Calculated properties

- nickel metavanadate (NiV₂O₆) (C2/c, No. 15), (001) slab, film 5.3 angstroms in thickness: HSE06 electron affinity 5.53 eV
- Sn₄S₄Se₃Te (Cm, No. 8), Bi-for-Sn substitution (Bi_Sn) (site 3 of 3), substituted fraction x = 1/8: r2SCAN+D3(BJ)-ATM+SOC calculated widest gap near the Fermi level 0.274 eV, calculated gap between filled and empty levels 0.000 eV
- AlAsSiS, Ga-for-Al substitution (Ga_Al) in a sheet, substituted fraction x = 1/12: HSE06 substitution energy 0.52 eV
- cinnabar-type mercury selenide (P3₂21, No. 154), Ni-for-Hg substitution (Ni_Hg), substituted fraction x = 1/12: rVV10 substitution energy 0.76 eV
- n = 2 Ruddlesden–Popper Sr₃Ti₂O₇, Zr-for-Ti substitution (Zr_Ti), substituted fraction x = 1/8: GW (G₀W₀@HSE06) calculated widest gap near the Fermi level 3.865 eV, calculated gap between filled and empty levels 3.865 eV; vs observed: undoped Sr3Ti2O7 (layered perovskite, I4/mmm): band gap 3.2 eV
- CeOBiS₂ (P4/nmm, No. 129), (100) slab, film 8.1 angstroms in thickness: r²SCAN calculated band gap 0.00 eV
- Zr₁₁TiPdIn₃ (P4mm, No. 99): r²SCAN density of states within about 0.4 eV of the Fermi level 1.007 states/eV per atom
- La₂Cu₂P₃ (P1̄, No. 2), C-for-P substitution (C_P) (8-fold site), substituted fraction x = 1/12: r2SCAN+SOC density of states within about 0.4 eV of the Fermi level 0.294 states/eV per atom
- ZrTaSi (P4/nmm, No. 129), (100) slab, film 9.5 angstroms in thickness: optB88-vdW work function 4.26 eV
- ScAl5N6 (P31m), neutral Al vacancy (site 1 of 2), 36-atom cell: HSE06 mean outward shift of the defect site's first shell of neighbours 0.247 Å, largest shift of a host atom 0.294 Å
- Cd₃S₂Te (Fdd2, No. 43), Se-for-S substitution (Se_S) (site 3 of 3), substituted fraction x = 1/8: r2SCAN+D3(BJ) (remark: doubtful: it includes the strain energy of another functional's geometry) substitution energy 0.21 eV
- VPd₉Al₂ (P4/mmm, No. 123), In-for-Pd substitution (In_Pd) (site 1 of 4), substituted fraction x = 1/36: GGA-PBEsol substitution energy -0.30 eV
- Ti (P6/mmm), Mn substituting for Ti (11-fold site), 1 in 36: LDA (remark: doubtful: it includes the strain energy of another functional's geometry) substitution energy 0.24 eV
- Ba₄SrInAl₅ (P6̄m2, No. 187), La-for-Ba substitution (La_Ba) (14-fold site), substituted fraction x = 1/12: optB88-vdW (remark: doubtful: it includes the strain energy of another functional's geometry) substitution energy -0.18 eV
- Nb₂W₅C₇ (P6̄m2, No. 187), B-for-C substitution (B_C) (site 2 of 4), 14.3% B-doped: HSE06 density of states within about 0.4 eV of the Fermi level 0.316 states/eV per atom
- Cd₂HgZnTe₄ (R3m, No. 160), Al-for-Hg substitution (Al_Hg), substituted fraction x = 1/4: r²SCAN lattice constant a 4.565 Å, lattice constant c 44.65 Å, mean distance from the doped site to its 4 nearest neighbours 2.664 Å, change in volume per atom -0.038 %
- Ru2Rh3Pt4 (C2/m), (100) surface, 16.4 Å film: optB88-vdW work function 4.98 eV
- CaPdRuGe₂ (I4̄m2, No. 119), neutral Ge self-interstitial (Geᵢ), calculated in a cell of 25 atoms: HSE06 density of states within about 0.4 eV of the Fermi level 0.338 states/eV per atom
- Mg6CuGa2 (P-62m): TPSS density of states within about 0.4 eV of the Fermi level 0.386 states/eV per atom
- SrAu₂Ga (P6₃/mmc, No. 194), Pt-for-Au substitution (Pt_Au), substituted fraction x = 1/16: r²SCAN substitution energy -0.61 eV
- PtNi3O6 (R3): GGA-PBEsol largest spin moment on one atom 1.258 μB
- tetragonal PbTiO3 (P4mm), Fe substituting for Pb, 1 in 8: r²SCAN (remark: doubtful: the run may have ended in a false, metastable or unconverged electronic or spin state) substitution energy 1.58 eV
- MoCuAl4 (P4/mmm), Fe substituting for Cu, 1 in 4: r²SCAN density of states within about 0.4 eV of the Fermi level 0.502 states/eV per atom, spin polarisation near the Fermi level -5.24 %, net spin moment of the cell 3.385 μB, largest spin moment on one atom 1.978 μB
- Co4PdAl5 (P4/mmm): GGA-PBEsol volume 11.8 Å³/atom
- NbRuP (Pnma, No. 62), (001) slab, film 7.1 angstroms in thickness: BEEF-vdW (remark: doubtful: it includes the strain energy of another functional's geometry) surface energy 2.63 J/m2
- chalcopyrite silver aluminum sulfide, Fe-for-Al substitution (Fe_Al), 10% Fe-doped: HSEsol calculated widest gap near the Fermi level 2.029 eV, calculated gap between filled and empty levels 2.029 eV, net spin moment of the cell 5 μB, largest spin moment on one atom 3.856 μB; vs observed: undoped AgAlS2 (chalcopyrite, I-42d): band gap 3.13 eV
- In₅AlN₂As₄ (P3m1, No. 156), Si-for-As substitution (Si_As) (site 1 of 4), substituted fraction x = 1/12: r²SCAN lattice constant a 3.978 Å, lattice constant c 19.88 Å, mean distance from the doped site to its 4 nearest neighbours 2.523 Å, change in volume per atom -0.573 %
- Y₂ScN₃ (P3̄m1, No. 164), (112̄0) slab, film 5.0 angstroms in thickness: HSEsol calculated band gap 0.73 eV
- TiZrSeO5 (Pm): rev-vdW-DF2 net moment 0.01 μB/atom
- Ir₂AuZn₃ (Cmmm, No. 65), neutral missing Ir atom (v_Ir), calculated in a cell of 24 atoms: r²SCAN largest shift of a host atom 0.150 Å
- Y₃SnTe₂ (C2/m, No. 12), Bi-for-Y substitution (Bi_Y) (site 2 of 2), substituted fraction x = 1/15: r²SCAN lattice constant a 7.612 Å, lattice constant b 13.29 Å, lattice constant c 4.408 Å, mean distance from the doped site to its 6 nearest neighbours 3.263 Å, change in volume per atom 1.563 %
- YPdBC (P4/nmm), (100) surface, 11.1 Å film: BEEF-vdW density of states within about 0.2 eV of the Fermi level 0.247 states/eV per atom